DFT results

compound, space group, system, method, remark, result
β-Ga2O3, C2/m, "Ca on Ga's site next to Ti on Ga's site, charge 0, on the Ga site with 6 O at 1.94 to 2.07 Å", r²SCAN, "such values missed their lab check, which had only other elements", "initial-state Ga 2p core-level binding-energy shift relative to the perfect crystal (single atom 4.1 Å from the defect center, lower value of the 2 inequivalent sites at that distance) -0.13 eV; initial-state chemical shift of the gallium 2p binding energy, referenced to the perfect lattice, for the atom with the higher value of 2 distinct kinds lying 4.1 Å from the centre of the defect 0.07 eV; initial-state Ga 2p core-level binding-energy shift relative to the perfect crystal (single atom 4.6 Å from the defect center, lower value of the 2 inequivalent sites at that distance) -0.25 eV; initial-state chemical shift of the gallium 2p binding energy, referenced to the perfect lattice, for the atom with the higher value of 2 distinct kinds lying 4.6 Å from the centre of the defect 0.11 eV"
CuAu-I ordered InGaAs2, No. 115, "S_As–Be_Ga, q = 0, mostly random alloy modeled by alternating In/Ga (001) layers", r²SCAN, "such values missed their lab check, which had only other elements; one k-point can split like atoms by about 0.3 eV", "initial-state Ga 2p core-level binding energy shift relative to the pristine crystal for an atom 3.2 Å from the defect center 0.45 eV; initial-state EB(defective) − EB(pristine) for In 3d, averaged over 2 atoms 3.2 Å from the defect center 0.45 eV; initial-state EB(defective) − EB(pristine) for In 3d, averaged over 4 atoms 4.3 Å from the defect center -0.07 eV; initial-state EB(defective) − EB(pristine) for Ga 2p, averaged over 2 atoms 4.3 Å from the defect center -0.05 eV"
As1 Ga1, -, "Se_As–Cu_Ga, in the q = -1 charge state", r²SCAN, "such values missed their lab check, which had only other elements; one k-point can split like atoms by about 0.3 eV", "initial-state EB(defective) − EB(pristine) for Ga 2p, averaged over 3 atoms 3.1 Å from the defect center 0.12 eV; initial-state EB(defective) − EB(pristine) for Ga 2p, averaged over 6 atoms 4.2 Å from the defect center -0.37 eV; initial-state EB(defective) − EB(pristine) for Ga 2p, averaged over 3 atoms 5.0 Å from the defect center -0.37 eV"
zinc-blende GaP, F-43m, "Mg on Ga's site next to S on P's site, charge 0", r²SCAN, "such values missed their lab check, which had only other elements; one k-point can split like atoms by about 0.3 eV", "initial-state EB(defective) − EB(pristine) for Ga 2p, averaged over 3 atoms 3.0 Å from the defect center 0.50 eV; initial-state EB(defective) − EB(pristine) for P 2p, averaged over 3 atoms 3.1 Å from the defect center -0.64 eV; initial-state EB(defective) − EB(pristine) for P 2p, averaged over 5 atoms 4.0 Å from the defect center 0.10 eV; initial-state EB(defective) − EB(pristine) for P 2p, averaged over 3 atoms 4.8 Å from the defect center 0.12 eV; initial-state EB(defective) − EB(pristine) for Ga 2p, averaged over 2 atoms 5.0 Å from the defect center -0.13 eV"